Calculated properties

ωB97M-V//r2SCAN+rVV10 run on fluorinated α-Al₂O₃ (0001) surface with an F coverage of 10.2 nm⁻², reaction Al* + 3 F* + DME(g) → Al vacancy + AlF3(DME)(g) (DME = 1,2-dimethoxyethane) at a top Al atom (originally bonded to 3 F and 3 O), in a rebuilt form of the surface, 1.37 nm² cell (remark: not checked against measurements; the surface has many rebuilt forms, and lower ones may exist) finished: overall reaction energy per atom removed = 2.94 eV
r2SCAN run on boron on the silicon site near the interface of HfO₂/SiO₂ on Si₀.₇₅Ge₀.₂₅(001) strained to silicon, 0.0 Å into the Si0.75Ge0.25 from interface 1, the upper (001) face of Si0.75Ge0.25 against SiO2 (remark: one site in one model; the same calculation in HSE06 missed its lab check) finished: transition level above valence band of Si0.75Ge0.25 (0/-1) = 0.16 eV
ωB97M-V//ωB97X-D3(BJ) run on gas-phase dissociation MoCl(NCMe)2 → MoCl(NCMe) + MeCN, NCMe: acetonitrile (remark: not checked against measurements; a ground state's spin is unsure) finished: bond dissociation energy at 0 K = 1.74 eV
r2SCAN on r2SCAN+rVV10 geometries run on bare hexagonal La2O3(0001), reacted MoF6 (split into F5MoO (with O from the slab, on La) and F (on La)), coverage 0.83 per nm² (remark: other products may be lower) finished: shift of the vacuum level by the adsorbate (relative to the adsorbate-free surface) = 0.40 eV
r2SCAN run on LiTaO₃ [R3c, #161], LiNbO3-type structure, in biaxial tension in (0001), equal strains in the plane, free along its normal (remark: the structure may change to another form before the highest stress; past the first instability in r2SCAN; on a coarse k-mesh that may miss the band edges) finished: band gap (at r2SCAN's highest stress) = 2.97 eV
r2SCAN run on amorphous In-Ga-Zn oxide (In:Ga:Zn = 1:1:4), Zn atom (bonded to 4 O; 2.51 Å from the defect) at an O vacancy holding one H (charge -1; as H on metal; the missing O was bonded to 1 In and 2 Zn; nearest metals Zn at 1.6 Å, Zn at 1.8 Å, In at 1.8 Å, In at 2.8 Å and Zn at 2.8 Å) (remark: such values missed their lab check; a learned potential made the glass; metals trap two of the electrons, and in HSE06 such forms are almost never as stable as charge +1) finished: quadrupole coupling C_Q of ⁶⁷Zn = -18.4 MHz, field-gradient asymmetry η = 0.33
r2SCAN run on Al₃Sc [Pm3̄m, #221], L12 structure, under a constant hydrostatic pressure of 4 GPa, in tension along [111], other stresses relaxed, stress and strain counted from the hydrostatic state finished: true tensile stress (at 1% tensile strain) = 2.22 GPa, true tensile stress (at 2.5% tensile strain) = 5.21 GPa, true tensile stress (at 5% tensile strain) = 9.47 GPa, true tensile stress (at 7.5% tensile strain) = 12.9 GPa, true tensile stress (at 10% tensile strain) = 15.7 GPa, true tensile stress (at 12.5% tensile strain) = 18.0 GPa
HSE06 on r2SCAN geometries run on amorphous Ga-Zn-O with Ga:Zn = 1:1, Ga atom (bonded to 5 O; 3.63 Å from the defect) at interstitial H (charge -1; as H on metal; nearest metals Zn at 1.6 Å, Zn at 2.0 Å, Zn at 3.2 Å, Ga at 3.2 Å and Zn at 3.5 Å) (remark: such values missed their lab check; a learned potential made the glass; usually not the lowest form at this charge; the sign means little, as η is near 1) finished: quadrupole coupling C_Q of ⁷¹Ga = -17.0 MHz
HSE06 (partly with r2SCAN force constants) + T-matrix and Boltzmann transport run on C [Fd-3m], Sr on C's site, charge +1, 3 unpaired electrons, no free-carrier scattering, 1e20 defects/cm³ (remark: the same calculation in r2SCAN missed its lab check on dopants that give free carriers; leaves out scattering by the defect's spin or reorientation; from a small supercell, whose images affect the defect strongly) finished: lattice thermal conductivity at 300 K (free paths limited by boundaries to 20 nm) = 60.7 W/(m K), lattice thermal conductivity at 300 K (free paths limited by boundaries to 100 nm) = 155 W/(m K), lattice thermal conductivity at 300 K (free paths limited by boundaries to 1000 nm) = 274 W/(m K)
r2SCAN + T-matrix and Boltzmann transport run on c-In₂O₃, As incorporated on the O sublattice, charge +3, As relaxed off the site, like an interstitial beside a vacancy, no free-carrier scattering (remark: this method missed its lab check on dopants that give free carriers; the defect's scattering is probably a little low) finished: threshold defect concentration (lowering the lattice thermal conductivity at 300 K by 10%) = 8.2e+18 cm⁻³, threshold defect concentration (lowering the lattice thermal conductivity at 300 K by 50%) = 1.5e+20 cm⁻³
r2SCAN run on a-InGaZnO₄ model prepared by cooling at 270 K/ps, In atom (neighbours O at 2.08, 2.09, 2.12, 2.20 and 2.33 Å; nearest metal Zn at 2.94 Å; 7.58 Å from the defect) at an O vacancy holding one H (charge 0; as H on metal; the missing O was bonded to 2 In and 2 Zn; nearest metals Zn at 1.7 Å, Zn at 1.8 Å, Ga at 2.7 Å, In at 2.7 Å and Ga at 3.3 Å) (remark: a learned potential made the glass; it may ionize in a larger cell; this form is never the stable one in HSE06) finished: net s spin on the atom (in its PAW sphere) = 0.003 electrons, net p spin on the atom (in its PAW sphere) = 0.001 electrons, net d spin on the atom (in its PAW sphere) = 0.000 electrons
TASK run on W_Hf defect near the amorphous HfO₂/1L WS₂ interface, 2.3 Å into the amorphous HfO2 from interface 1, at a site bonded to 6 O (remark: one site in one model; one charge is only metastable; the same calculation in HSE06 missed its lab check) finished: transition level above valence band of monolayer WS2 (+1/0) = 2.59 eV
HSE06-D3(BJ)//r2SCAN+rVV10 run on InF₃ (011̄2) surface, ligand transfer F* + Al(C2H5)3 → C2H5* + AlF(C2H5)2, which hands C2H5 to a top In atom (originally bonded to 6 F), 1.17 nm² cell (remark: r2SCAN+rVV10 missed its lab check on barriers; a lower path may exist; a more strongly bound state lies off this path; the saddle may be that of another motion) finished: overall barrier (largest rise from any state to a later one, desorption included) = 1.63 eV
ωB97M-V/C-PCM//B3LYP-D4 run on oxidation of the germanium model compound GeH₂(GeH₃)–GeH₃ at its Ge–Ge bond by the HO₂⁻ anion in water, 6 further explicit waters, etchant at 1 mol/L, one-step oxidation (remark: this method missed its lab check) finished: Gibbs energy of the reactant complex relative to the separated reactants (25 °C) = 33.5 kJ/mol, Gibbs energy of the product complex relative to the separated reactants (25 °C) = -320.5 kJ/mol
RPBE//rev-vdW-DF2 run on SiH₄(ads) → SiH₃(ads) + H(ads) on iPr-amd-precovered (1.3 nm⁻²) Ni/Si-terminated NiSi(111), 1.54 nm² cell, iPr-amd: N,N'-diisopropylacetamidinate (remark: not checked against measurements; an adsorbed state may be short-lived) finished: reaction energy (each species adsorbed separately) = -0.85 eV
HSE06 run on interstitial H close to the interface of Al₂O₃ on the In-terminated (001) surface of InP, 1.7 Å into the InP from interface 2, the lower cation-terminated (001) face of InP against Al2O3, bonded to 1 P at charge +1, bonded to 1 P at charge -1 (remark: one site in one model; one charge is only metastable; its depth differs with its charge; this method missed its lab check) finished: transition level above valence band of InP (+1/-1) = 1.42 eV, transition level below conduction band of InP (+1/-1) = -0.10 eV, transition level above valence band of amorphous Al2O3 (+1/-1) = 2.72 eV, transition level below conduction band of amorphous Al2O3 (+1/-1) = 2.72 eV